Computed values

compound & case & method & remark & work function of the uncoated surface [eV] \\
\hline
unmodified copper (100) & ordered monolayer of the phosphonic acid C11H25O3P (R-PO(OH)2 → RPO3H* + ½ H2, R = undecyl), 5.26 molecules per nm², 2 per cell & rev-vdW-DF2 & not checked against measurements & 4.81 \\
unfunctionalized TiN(100) & ordered monolayer of the phosphonic acid C8H19O3P (R-PO(OH)2 → RPO3H* + ½ H2, R = octyl), 3.74 molecules per nm², 1 per cell & optB88-vdW on rev-vdW-DF2 geometries & not checked against measurements; noisy by about 0.05 eV & 3.20 \\
unmodified ruthenium (0001) & ordered monolayer of the alkyne C8H6 (R-C≡CH → RCC* + ½ H2, R = phenyl), 4.54 molecules per nm², 2 per cell & optB88-vdW on rev-vdW-DF2 geometries & not checked against measurements; noisy by about 0.05 eV & 5.32 \\
unmodified molybdenum (110) & ordered monolayer of the sulfonic acid C12H26O3S (R-SO3H → RSO3* + ½ H2, R = dodecyl), 4.77 molecules per nm², 1 per cell & optB88-vdW on rev-vdW-DF2 geometries & not checked against measurements; noisy by about 0.05 eV & 4.85 \\
unmodified tantalum (110) & ordered monolayer of the thiol C2H6S (R-SH → RS* + ½ H2, R = ethyl), 4.35 molecules per nm², 1 per cell & optB88-vdW on rev-vdW-DF2 geometries & not checked against measurements; noisy by about 0.05 eV & 4.99 \\
unmodified silver (111) & ordered monolayer of the thiol C2H6S (R-SH → RS* + ½ H2, R = ethyl), 3.97 molecules per nm², 2 per cell & r2SCAN+rVV10 on rev-vdW-DF2 geometries & not checked against measurements & 4.55 \\
unmodified tungsten (110) & ordered monolayer of the amine C6H7N (R-NH2 → RNH2*, R = phenyl), 4.04 molecules per nm², 2 per cell & optB88-vdW on rev-vdW-DF2 geometries & not checked against measurements; noisy by about 0.05 eV & 5.07 \\
bare Co(0001) & ordered monolayer of the thiol C12H23F3S (R-SH → RS* + ½ H2, R = 12,12,12-trifluorododecyl), 3.17 molecules per nm², 1 per cell & optB88-vdW on rev-vdW-DF2 geometries & not checked against measurements; noisy by about 0.05 eV & 5.24 \\